{"formula": "copper gold iodide (CuAuI2)", "sg": "P-4m2, tetragonal", "xc": "DFT (r2SCAN)", "alloy formation enthalpy from the F-43m parent compounds CuI and AuI [meV/atom]": 5.231}